Calculated properties

Compound & Case & Method & Remark & Result \\
\hline
B- and P-doped silica glass with B:P:Si = 3:2:14 (simulated as Si$_{28}$B$_{6}$P$_{4}$O$_{75}$) & one NO molecule, one cell's bottleneck, ring composition 5 Si, 3 B, 2 P, 10 O, center 1.93 Å from the nearest unperturbed host atom, shortest guest–host distance 2.33 Å (N–O) & PBE0-D3(BJ) on r2SCAN+rVV10 geometries & not checked against measurements; the glass is a bond-switching model; the search can miss sites where the gas takes an electron or reacts & overall permeation barrier along the optimal minimum-energy path (MEP) through the glass, referenced to the isolated gas species 0.85 eV; energy barrier for diffusion along the easiest path through the glass (highest point minus lowest-energy site) 1.12 eV \\
fluorinated silicate glass (SiOF) containing 7 at.% F (Si$_{36}$F$_{8}$O$_{68}$ cell) & one Xe atom, in one cell's bottleneck window, ringed by 11 silicon and 11 oxygen atoms, centered 1.55 Å from the nearest atom of the unperturbed matrix, closest approach 2.80 Å between xenon and fluorine & r2SCAN on r2SCAN+rVV10 geometries & not checked against measurements; the glass is a bond-switching model & overall permeation barrier along the optimal minimum-energy path (MEP) through the glass, referenced to the isolated gas species 2.51 eV; energy barrier for diffusion along the easiest path through the glass (highest point minus lowest-energy site) 2.44 eV \\
amorphous hydrogenated carbon (a-C:H) containing 36 at.% hydrogen (C$_{96}$H$_{54}$ model) & one Ar atom & rev-vdW-DF2 on r2SCAN+rVV10 geometries & not checked against measurements; the glass is a bond-switching model & overall permeation barrier along the optimal minimum-energy path (MEP) through the glass, referenced to the isolated gas species (5-cell median) 2.11 eV; median of E$_{TS}$ − E$_{min}$ for diffusion over 5 cells (TS: highest point of the easiest path through the glass, min: lowest-energy site) 2.10 eV \\
amorphous SiO2 of low density & one Ar atom, at one cell's bottleneck, in a ring of 9 Si and 9 O atoms, centred 2.61 Å from the nearest atom of the undisturbed glass, closest contact Ar to O 2.83 Å & rev-vdW-DF2 on r2SCAN+rVV10 geometries & not checked against measurements; the glass is a bond-switching model & overall permeation barrier along the optimal minimum-energy path (MEP) through the glass, referenced to the isolated gas species 0.15 eV; energy barrier for diffusion along the easiest path through the glass (highest point minus lowest-energy site) 0.35 eV \\
porous organosilicate glass (SiCOH) with two methyl groups to three Si (modelled as Si27C18O45H54) & one triplet O2 molecule, at one cell's bottleneck, centred 2.66 Å from the nearest atom of the undisturbed glass, closest contact O to H 2.69 Å & r2SCAN on r2SCAN+rVV10 geometries & not checked against measurements; the glass is a bond-switching model; the search can miss sites where the gas takes an electron or reacts; the top is approximate, as no saddle converged & overall permeation barrier along the optimal minimum-energy path (MEP) through the glass, referenced to the isolated gas species -0.02 eV; energy barrier for diffusion along the easiest path through the glass (highest point minus lowest-energy site) 0.05 eV \\
trigonally bonded (sp²) a-BN & one H2 molecule, single-cell bottleneck in a ring containing 7 boron and 7 nitrogen atoms, center-to-nearest-atom distance 1.66 Å in the pristine glass, closest approach 1.98 Å between H and N & r2SCAN on r2SCAN+rVV10 geometries & not checked against measurements; the glass is a bond-switching model; bonds of the glass change; for the intact gas, which may also react with the glass & overall permeation barrier along the optimal minimum-energy path (MEP) through the glass, referenced to the isolated gas species 1.48 eV; energy barrier for diffusion along the easiest path through the glass (highest point minus lowest-energy site) 1.55 eV \\
non-crystalline AlN & one Kr atom & PBE0-D3(BJ) on r2SCAN+rVV10 geometries & not checked against measurements; a learned potential made the glass; in some cells a lower path may be missing, or the gas only turns or shifts at the saddle & overall permeation barrier along the optimal minimum-energy path (MEP) through the glass, referenced to the isolated gas species (5-cell median) 8.49 eV; median of E$_{TS}$ − E$_{min}$ for diffusion over 5 cells (TS: highest point of the easiest path through the glass, min: lowest-energy site) 5.49 eV \\
hydrogen-free a-SiOC containing 9 at.% carbon (Si$_{42}$C$_{10}$O$_{64}$ cell) & one CH4 molecule, at the migration bottleneck of one glass model, inside a ring with 12 Si, 1 C and 11 O members, centred 2.7 Å from the nearest atom before gas insertion, tightest contact 2.16 Å from guest H to host O & PBE0-D3(BJ) on r2SCAN+rVV10 geometries & not checked against measurements; the glass is a bond-switching model & overall permeation barrier along the optimal minimum-energy path (MEP) through the glass, referenced to the isolated gas species -0.03 eV; energy barrier for diffusion along the easiest path through the glass (highest point minus lowest-energy site) 0.32 eV \\
hydrogenated amorphous silicon carbonitride (SiCN:H) with 39% H (modelled as Si36N22C28H54) & one H2 molecule & r2SCAN on r2SCAN+rVV10 geometries & not checked against measurements; the glass is a bond-switching model; in some cells what the saddle joins is unconfirmed, or the top is approximate, as no saddle converged & overall permeation barrier along the optimal minimum-energy path (MEP) through the glass, referenced to the isolated gas species (5-cell median) 0.22 eV; median of E$_{TS}$ − E$_{min}$ for diffusion over 5 cells (TS: highest point of the easiest path through the glass, min: lowest-energy site) 0.26 eV \\
hydrogenated amorphous silicon carbonitride (SiCN:H) with 21% H (modelled as Si46N32C26H28) & one Ar atom, at one cell's bottleneck, in a ring of 9 Si, 4 C and 5 N atoms, centred 1.34 Å from the nearest atom of the undisturbed glass, closest contact Ar to H 2.05 Å & r2SCAN on r2SCAN+rVV10 geometries & not checked against measurements; the glass is a bond-switching model & overall permeation barrier along the optimal minimum-energy path (MEP) through the glass, referenced to the isolated gas species 2.91 eV; energy barrier for diffusion along the easiest path through the glass (highest point minus lowest-energy site) 2.54 eV \\
hydrogenated amorphous silicon nitride (SiN:H) with 20% H (modelled as Si44N62H26) & one Ar atom, at one cell's bottleneck, in a ring of 6 Si and 6 N atoms, centred 1.03 Å from the nearest atom of the undisturbed glass, closest contact Ar to H 2.16 Å & r2SCAN+rVV10 & not checked against measurements; the glass is a bond-switching model & overall permeation barrier along the optimal minimum-energy path (MEP) through the glass, referenced to the isolated gas species 4.06 eV; energy barrier for diffusion along the easiest path through the glass (highest point minus lowest-energy site) 4.37 eV; ZPE-corrected minus uncorrected permeation barrier 0.04 eV \\
amorphous InGaZnO4 & one H2 molecule, at one cell's bottleneck, in a ring of 2 Ga, 1 In, 1 Zn and 4 O atoms, centred 1.75 Å from the nearest atom of the undisturbed glass, closest contact H to O 1.88 Å & r2SCAN on r2SCAN+rVV10 geometries & not checked against measurements; a learned potential made the glass; for the intact gas, which may also react with the glass; a lower path may be missing & overall permeation barrier along the optimal minimum-energy path (MEP) through the glass, referenced to the isolated gas species 1.89 eV; energy barrier for diffusion along the easiest path through the glass (highest point minus lowest-energy site) 1.57 eV \\
organosilicate glass (SiCOH) with CH3/Si = 1/3 (Si$_{30}$C$_{10}$O$_{55}$H$_{30}$ model) & one He atom, in one cell's bottleneck window, ringed by 13 silicon and 13 oxygen atoms, centered 1.6 Å from the nearest atom of the unperturbed matrix, closest approach 2.15 Å between helium and hydrogen & rev-vdW-DF2 on r2SCAN+rVV10 geometries & not checked against measurements; the glass is a bond-switching model & overall permeation barrier along the optimal minimum-energy path (MEP) through the glass, referenced to the isolated gas species 0.19 eV; energy barrier for diffusion along the easiest path through the glass (highest point minus lowest-energy site) 0.24 eV \\
amorphous H$_{12}$Si$_{108}$ (a-Si:H, 10 at.% H) & one NH3 molecule, bottleneck of one supercell, 17-atom Si ring, centered 0.81 Å from the nearest atom of the pristine host, shortest guest–host distance 1.64 Å for H···H & r2SCAN+rVV10 & not checked against measurements; a learned potential made the glass; for the intact gas, which may also react with the glass & overall permeation barrier along the optimal minimum-energy path (MEP) through the glass, referenced to the isolated gas species 1.06 eV; energy barrier for diffusion along the easiest path through the glass (highest point minus lowest-energy site) 2.22 eV; ZPE-corrected minus uncorrected permeation barrier 0.12 eV \\
amorphous SiOCN with 11 at.% H (Si$_{40}$O$_{40}$N$_{18}$C$_{10}$H$_{14}$ model) & one NO molecule, closest guest–host pair N···H at 2.02 Å, in one cell's bottleneck centred 1.88 Å from the nearest atom of the glass without the guest & rev-vdW-DF2 on r2SCAN+rVV10 geometries & not checked against measurements; the glass is a bond-switching model; the search can miss sites where the gas takes an electron or reacts; the gas only turns or shifts at the saddle & overall permeation barrier along the optimal minimum-energy path (MEP) through the glass, referenced to the isolated gas species 0.09 eV; energy barrier for diffusion along the easiest path through the glass (highest point minus lowest-energy site) 0.42 eV \\
OSG network (SiCOH) of composition Si$_{32}$C$_{16}$O$_{48}$H$_{32}$ whose bridging units are 25% CH$_{2}$ & one NO molecule, single-cell bottleneck in a ring containing 7 silicon and 7 oxygen atoms, center-to-nearest-atom distance 2.4 Å in the pristine glass, closest approach 2.57 Å between N and O & rev-vdW-DF2 on r2SCAN+rVV10 geometries & not checked against measurements; the glass is a bond-switching model; the search can miss sites where the gas takes an electron or reacts & overall permeation barrier along the optimal minimum-energy path (MEP) through the glass, referenced to the isolated gas species 0.36 eV; energy barrier for diffusion along the easiest path through the glass (highest point minus lowest-energy site) 0.62 eV \\
amorphous Si4O5N2 & one Ne atom, at one cell's bottleneck, in a ring of 7 Si, 3 N and 4 O atoms, centred 2.2 Å from the nearest atom of the undisturbed glass, closest contact Ne to O 2.40 Å & PBE0-D3(BJ) on r2SCAN+rVV10 geometries & not checked against measurements; a learned potential made the glass & overall permeation barrier along the optimal minimum-energy path (MEP) through the glass, referenced to the isolated gas species 0.43 eV; energy barrier for diffusion along the easiest path through the glass (highest point minus lowest-energy site) 0.50 eV \\
amorphous SiBCN with 8 at.% H (Si$_{28}$B$_{24}$N$_{54}$C$_{8}$H$_{10}$ model) & one Ne atom, site: bottleneck of one cell, ring atoms: 6 Si, 3 B, 2 C, 7 N, center to nearest atom of undisturbed glass: 1.53 Å, closest contact: Ne–H 1.89 Å & r2SCAN+rVV10 & not checked against measurements; the glass is a bond-switching model & overall permeation barrier along the optimal minimum-energy path (MEP) through the glass, referenced to the isolated gas species 0.39 eV; energy barrier for diffusion along the easiest path through the glass (highest point minus lowest-energy site) 0.56 eV; ZPE-corrected minus uncorrected permeation barrier 0.02 eV \\
PSG with a cation fraction P/(P + Si) of 1/9 (model Si$_{32}$P$_{4}$O$_{74}$) & one NH3 molecule, single-cell bottleneck in a ring containing 8 silicon and 8 oxygen atoms, center-to-nearest-atom distance 1.89 Å in the pristine glass, closest approach 1.95 Å between H and O & r2SCAN+rVV10 & not checked against measurements; the glass is a bond-switching model; a lower path may be missing & overall permeation barrier along the optimal minimum-energy path (MEP) through the glass, referenced to the isolated gas species 0.51 eV; energy barrier for diffusion along the easiest path through the glass (highest point minus lowest-energy site) 1.29 eV; ZPE-corrected minus uncorrected permeation barrier 0.14 eV \\
amorphous HfO2 & one Ne atom, at one cell's bottleneck, centred 1.31 Å from the nearest atom of the undisturbed glass, closest contact Ne to O 2.22 Å & r2SCAN+rVV10 & not checked against measurements; a learned potential made the glass; bonds of the glass change; the gas only turns or shifts at the saddle; a lower path may be missing & overall permeation barrier along the optimal minimum-energy path (MEP) through the glass, referenced to the isolated gas species 2.94 eV; energy barrier for diffusion along the easiest path through the glass (highest point minus lowest-energy site) 1.97 eV; ZPE-corrected minus uncorrected permeation barrier 0.04 eV \\
amorphous SiO2 with one OH group to six Si (modelled as Si36O75H6) & one triplet O2 molecule, at one cell's bottleneck, in a ring of 7 Si and 7 O atoms, centred 2.12 Å from the nearest atom of the undisturbed glass, closest contact O to H 2.20 Å & r2SCAN on r2SCAN+rVV10 geometries & not checked against measurements; the glass is a bond-switching model; the search can miss sites where the gas takes an electron or reacts & overall permeation barrier along the optimal minimum-energy path (MEP) through the glass, referenced to the isolated gas species 1.23 eV; energy barrier for diffusion along the easiest path through the glass (highest point minus lowest-energy site) 1.29 eV \\